First-principles data

Task: estimate the hybrid DFT (HSE06) result for Al3Au2HfNiTi2 [Amm2] (using the HfTi2Rh2NiAl3 cell parameters).
Answer: DOS within ~0.2 eV of EF 0.385 states/eV per atom

Task: estimate the hybrid DFT (HSE06) result for C2CuHf4S [P-6m2].
Answer: DOS within ~0.2 eV of EF 0.483 states/eV per atom

Task: estimate the DFT (LDA) result for AuGaZr2 [Cmmm].
Answer: DOS within ~0.2 eV of EF 0.830 states/eV per atom and average band velocity magnitude at EF 4.313 10⁵ m/s

Task: estimate the LDA (VWN) result for AgAlZr2 [P4/mmm].
Answer: DOS within ~0.2 eV of EF 0.831 states/eV per atom and average band velocity magnitude at EF 3.544 10⁵ m/s

Q: What does HSE12+SOC give for BaGaSi [Pmmm]?
A: The DOS within ~0.2 eV of EF is 0.323 states/eV per atom.

Task: estimate the DFT (PBEsol) result for GeTeTi [P4/nmm] (using the HfGeTe cell parameters).
Answer: DOS within ~0.2 eV of EF 0.429 states/eV per atom

Task: estimate the DFT (r2SCAN) result for Rh3Sn2Sr [P6mm] (using the CaRh3Sn2 cell parameters).
Answer: DOS within ~0.2 eV of EF 0.469 states/eV per atom, direction-averaged Drude plasma frequency 4.642 eV, intraband plasma frequency ωp (E ∥ ab) 2.741 eV, c-axis unscreened plasma energy 7.043 eV, (ρλ)_avg over directions 14.88 10⁻¹⁶ Ω m² and ρλ perpendicular to the c-axis 32.01 10⁻¹⁶ Ω m²

Task: estimate the r2SCAN+SOC result for Zr4CN3 [R-3m] (at 9 GPa).
Answer: DOS within ~0.2 eV of EF 0.285 states/eV per atom